Simulation summary

We ran HSE06 (partly with r²SCAN force constants) + T-matrix and Boltzmann transport on an As dopant on an O site in monoclinic hafnium(IV) oxide (threefold O site, charge +1, As relaxed off the site, like an interstitial beside a vacancy, no free-carrier scattering, 1e20 defects/cm³) (remark: the same calculation in r2SCAN missed its lab check on dopants that give free carriers; the host's anharmonic force constants fit less well than usual) and found that its average mass-only phonon-defect scattering rate at 1.5 THz is 0.17 ns⁻¹, its average mass-only phonon-defect scattering rate at 2 THz is 0.68 ns⁻¹, its average mass-only phonon-defect scattering rate at 3 THz is 18 ns⁻¹, its average mass-only phonon-defect scattering rate at 4 THz is 14 ns⁻¹, its average mass-only phonon-defect scattering rate at 6 THz is 26 ns⁻¹ and its average mass-only phonon-defect scattering rate at 8 THz is 40 ns⁻¹.

We ran PBEsol (partly with r²SCAN force constants) + T-matrix and Boltzmann transport on a Si dopant on an Al site in aluminium antimonide (charge -1, Si relaxed off the site, like an interstitial beside a vacancy, no free-carrier scattering, 1e20 defects/cm³) (remark: the same calculation in r2SCAN missed its lab check on dopants that give free carriers; from a small supercell, whose images affect the defect strongly) and found that its average mass-only phonon-defect scattering rate at 0.5 THz is 6.9e-06 ns⁻¹, its average mass-only phonon-defect scattering rate at 1 THz is 0.00015 ns⁻¹, its average mass-only phonon-defect scattering rate at 1.5 THz is 0.0023 ns⁻¹, its average mass-only phonon-defect scattering rate at 2 THz is 0.0081 ns⁻¹ and its average mass-only phonon-defect scattering rate at 3 THz is 0.0031 ns⁻¹.

When a Mn dopant on a Zn site in zinc monoxide (neutral, 5 unpaired electrons, 1e20 defects/cm³) is calculated with HSE06 (partly with r²SCAN force constants) + T-matrix and Boltzmann transport (remark: the same calculation in r2SCAN missed its lab check; leaves out scattering by the defect's spin or reorientation), the average mass-only phonon-defect scattering rate at 1.5 THz is 0.021 ns⁻¹, the average mass-only phonon-defect scattering rate at 2 THz is 0.073 ns⁻¹, the average mass-only phonon-defect scattering rate at 3 THz is 0.89 ns⁻¹ and the average mass-only phonon-defect scattering rate at 4 THz is 2.1 ns⁻¹.